[DFT (r2SCAN)] Tm₂Tc₂O₇ (No. 227): density = 8.27 g/cm³, energy above competing phases = -38 meV/atom
[r2SCAN+U] Nd2CoMnO6 (P21/m): volume = 11.6 Å³ per atom